Crystal & Space group & Functional & Remark & Energy of mixing from Hf2Nb3MoN6 and Zr2Nb3MoN6 in the Amm2 structure [meV/atom] \\
\hline
HfZrNb$_{3}$MoN$_{6}$ & Amm2 & r2SCAN+SOC & doubtful: it includes the strain energy of another functional's geometry & 1.984 \\